First-principles data

| Formula | Method | Remark | Shortest bond from adsorbate Si to surface Sc [Å] | Shortest bond from adsorbate H to surface Sc [Å] | Shortest bond from adsorbate C to surface Sc [Å] | Longest C-C bond length within the adsorbate [Å] | C-Si bond length within the adsorbate [Å] | Longest Si-H bond length within the adsorbate [Å] |
|---|---|---|---|---|---|---|---|---|
| cyclo[C(CH3)(SiH2)CHCHCHCH] adsorbed on Sc/Si-terminated ScSi(010) (axes c < a < b) | rev-vdW-DF2 | the program warned about an electronic state | 2.79 | 2.08 | 2.61 | 1.56 | 1.99 | 1.57 |